We ran CCSD(T)//ωB97X-D3(BJ) on the gas-phase dissociation Ru(C2H4)(CO) → Ru(CO) + C2H4 (remark: not checked against measurements; some of this molecule's thresholds have a large triples correction; a ground state's spin is unsure) and found that its BDE(0 K) is 1.64 eV.
We ran DFT (r2SCAN) on interstitial C in monoclinic HfO2 (P21/c) (in its lowest form at each charge) (remark: the supercell may bias an open shell's anisotropy; not checked against measurements) and found that its min eig(Pij), elastic dipole tensor, q = +1, EF − E_VBM = 0 (positive for expansion) is 1.3 eV, its middle principal elastic dipole moment at charge +1, Fermi level at VBM (sign convention: positive expands the crystal) is 6.3 eV and its P1 in the +1 charge state for EF = Ev (elastic dipole principal values ordered P1 ≥ P2 ≥ P3, positive for dilatation of the crystal) is 11.2 eV.
When the 180° domain boundary on (10-10) in wurtzite AlP (IDB* in the zigzag configuration) is calculated with RPA@r²SCAN on r²SCAN+rVV10 geometries (remark: not checked against measurements; in a short cell, with convergence untested), the domain wall energy per unit area is 218 mJ/m² and the ΔE‡ for a one-step displacement of the whole domain wall, per wall area is 468.0 mJ/m².
When a surface O atom (bonded to H and Si, and to Hf of the adsorbate; 0.1 Å below the adsorbate-free surface's top heavy atom) beside the adsorbed product of the step O-Hf(NEtMe)3* + H → O-Hf(NEtMe)2* + HNEtMe (earlier: Hf(NEtMe)4 binds at O-H and loses NEtMe as HNEtMe) on α-cristobalite SiO2(101) with 4.9 single silanols per nm² (coverage 0.61 per nm²) is calculated with r²SCAN+rVV10 (remark: the product may have lower forms), the d(O–H) is 0.97 Å, the d(O–Si) is 1.67 Å and the surface–adsorbate O–Hf bond length is 2.33 Å.
We ran r²SCAN+rVV10 on ZrO2, tetragonal, S.G. P42/nmc, cation sites 3.12% Y and 3.12% V (σ = 0, single SQS configuration, Zr30YVO64) and found that its cell volume normalized per cation site is 33.67 Å^3.
When one Cu atom on free-standing pristine monolayer 1T-HfS2 is calculated with rev-vdW-DF2 on r²SCAN+rVV10 geometries (remark: not checked against measurements; may not be converged), the barrier to cross the sheet from its landing position is 2.46 eV.
We ran DD-PBE0 on HSE06 geometries on the (C_i + H_i) complex in c-Si (charge 0, spin 1/2, about C1 symmetry, nucleus: Si with 1 C at 1.84 Å and 2 Si at 2.28 Å, with the most spin) (remark: the isotropic part lacks core polarization) and found that its isotropic ²⁹Si hyperfine parameter A_iso is -137 MHz and its anisotropic HF interaction constant b for ²⁹Si (defined by A∥ = a + 2b) is -43.3 MHz.
We ran HSE06 on r²SCAN+rVV10 geometries on a 5-layer stack of MoS2 in AbA BcB CbC BaB AcA stacking (sites lettered from the bottom, anions in capitals) (remark: not checked against measurements) and found that its atom-averaged electrostatic potential of layer 2 minus that of layer 1 (counting from the bottom) is -43.7 mV, its atom-averaged electrostatic potential of layer 3 minus that of layer 2 (counting from the bottom) is -0.6 mV, its atom-averaged electrostatic potential of layer 4 minus that of layer 3 (counting from the bottom) is -51.0 mV and its atom-averaged electrostatic potential of layer 5 minus that of layer 4 (counting from the bottom) is -57.2 mV.
We ran r²SCAN+rVV10 on polar orthorhombic (Pca21) HfO2 with La on 6.25% of the cation sites, Sc on 6.25% of the cation sites and compensating vacancies on 3.12% of the O sites (stress-free, one quasi-random Hf28La2Sc2O62 cell, uniform polarization reversal with oxygen crossing the cation planes, through Pbcm) (remark: not checked against measurements) and found that its ferroelectric switching energy barrier is 144.4 meV per formula unit, its reaction energy of polarization switching, E_final − E_initial, without dopant rearrangement is -4.5 meV per formula unit and its c-axis spontaneous polarization, half the polarization change on switching is 66.1 μC/cm².
We ran rev-vdW-DF2 on SiI3N(CH3)2 on Si-terminated Mo5Si3(110) and found that its shortest interfacial I–Mo bond, adsorbate I to surface Mo is 2.81 Å, its internal C-N bond length of the adsorbate is 1.46 Å, its internal N-Si bond length of the adsorbate is 1.70 Å and its longest intra-adsorbate Si-I bond length is 2.72 Å.
When an isolated neutral F–Pb atom pair (lowest state found, impact parameter b = 0, vs. Ecm) is calculated with scalar-relativistic Hartree-Fock (remark: not checked against measurements), the distance of closest approach at 300 eV is 0.747 Å, the distance of closest approach at 1000 eV is 0.525 Å and the distance of closest approach at 3000 eV is 0.3553 Å.
When one Ir atom on a free-standing trigonal-prismatic (1H) WSe2 monolayer missing one Se atom from its upper face is calculated with r²SCAN+rVV10 (remark: this method missed its lab check), the E_bind at the most favourable binding site, free-atom reference, positive when bound is 5.90 eV, the transition-state energy relative to the isolated atom, for passage through the sheet is -2.43 eV, the energy relative to bulk Ir at its deepest site is 1.68 eV, the energy relative to bulk Ir at the transition state for passing through is 5.16 eV, the ΔE at the most stable site, relative to an adatom on the defect-free sheet is -3.35 eV and the energy of the penetration transition state referenced to the adatom on the pristine sheet is 0.12 eV.
When the gas-phase reaction Hf(MeCp)Me3 → Hf(MeCp)Me2 + Me is calculated with a collision-limit estimate on CCSD(T)//PBE0-D3(BJ) (remark: not checked against measurements), the common logarithm of an upper bound on the high-pressure-limit rate constant in s⁻¹ at 200 °C is -17.4, the common logarithm of an upper bound on the high-pressure-limit rate constant in s⁻¹ at 300 °C is -11.1 and the common logarithm of an upper bound on the high-pressure-limit rate constant in s⁻¹ at 400 °C is -6.8.
We ran optB88-vdW//rev-vdW-DF2 on CHNH2* → NH2* + CH* on Rh(111) (remark: the same calculation in rev-vdW-DF2 missed its lab check) and found that its Ea from the adsorbed reactant is 1.02 eV.
We ran r²SCAN with a full core hole on an O atom (neighbours Zn at 1.91 Å (which has 4 O), In at 2.14 Å (5 O), In at 2.21 Å (6 O), Zn at 2.24 Å (5 O)) in non-crystalline In–Ga–Zn oxide with [In]:[Ga]:[Zn] = 2:1:2 (quenched structure 2, no defects, broadening of 1 eV, energy axis shifted so the ZnO peak matches experiment) (remark: such values missed their lab check; a learned potential made the glass) and found that its photon energy at which the O K-edge absorption cross section first reaches 0.25 Mb is 531.59 eV, its centroid energy of the O K-edge absorption spectrum between 528 and 548 eV is 538.36 eV, its photon energy of the 1st of 3 absorption maxima at the oxygen K edge is 534.1 eV, its O K-edge absorption peak energy (2nd of 3 peaks) is 536.4 eV and its position of the 3rd of 3 oxygen K-edge X-ray absorption peaks is 539.6 eV.
When the deposition of MoSi2(s) from MoBr4(g) and 4 SiH4(g), releasing 2 SiBr2(g) and 8 H2(g) is calculated with optB88-vdW//rev-vdW-DF2 (remark: this method missed its lab check, putting depositions too far uphill), the ZPE-uncorrected reaction energy (electronic energies only) is -0.75 eV, the Gibbs reaction energy at 200 °C, all gases at 1 bar each is -3.68 eV, the Gibbs reaction energy at 300 °C, all gases at 1 bar each is -4.23 eV and the Gibbs reaction energy at 400 °C, all gases at 1 bar each is -4.79 eV.